Simulation summary

| Crystal | System | Method | Result |
|---|---|---|---|
| gaseous ZrEt4 | name: tetraethylzirconium | ωB97X-D3(BJ) | zirconium–carbon distance (centre to ligand) 2.223 Å; smallest angle subtended at zirconium by two bonded carbon atoms 107 degrees; θ_max(C–Zr–C) 112 degrees |
| gaseous ZrMe3⁺ | singlet, cation of: trimethylzirconium | ωB97X-D3(BJ) | zirconium–carbon distance (centre to ligand) 2.137 Å; bond angle ∠(C–Zr–C) 103 degrees |